Simulation summary

α-cristobalite SiO2(101) surface with 4.9 single silanol groups per nm², band of the bend of OH bonded to Si (mixed with the Si-O stretch of OH bonded to Si; motion of the slab's own bonds; the 2nd highest in wavenumber of 3 such; one mode per cell) at the reacting site before the step Ge-O-H* + Hf(NMe2)4 → Ge-O-Hf(NMe2)3* + HNMe2 (earlier: GeCl4 binds at O-H and loses Cl as HCl, then H2O replaces the grafted group's Cl with OH, releasing HCl (three times)), 1.6 nm² per periodic cell by r2SCAN+rVV10 → relative weight of the specified vibration in the band 58 %
bare (0001) surface of α-Al2O3, band of the Hf-Cl stretch of Cl bonded to Hf (mixed with the motion of the slab's own bonds; 2 modes per cell) at the reacting site after the step HfCl4 → HfCl3* + Cl*, 1.4 nm² per periodic cell by r2SCAN+rVV10 (remark: other bonds also changed, which the equation doesn't show; the product may have lower forms; less sure, as it couples to atoms that were held) → relative weight of the specified vibration in the band 46 %
(0001) face of beta-Si3N4 carrying 6.0 NH2 sites and 6.0 NH sites per nm², band of the scissor of NH2 bonded to Hf and N (mixed with the scissor of NH2 bonded to Hf and Si; one mode per cell) at the reacting site after the step N-HfCl3* + N2H4 → N-HfCl2(NHNH2)* + HCl (earlier: HfCl4 binds at N-H and loses Cl as HCl), 1.5 nm² per periodic cell by r2SCAN+rVV10 (remark: the product may have lower forms) → relative weight of the specified vibration in the band 76 %
pristine Rh(111) slab, band of the rock of CH3 bonded to C (mixed with the twist of CH2 bonded to C and Zn; twist of CH2 bonded to C and Rh; the highest in wavenumber of 4 such; 2 modes per cell) at the reacting site after the step ZnEt2 → ZnEt* + Et*, 1.0 nm² per periodic cell by r2SCAN+rVV10 (remark: the product may have lower forms) → relative weight of the specified vibration in the band 47 %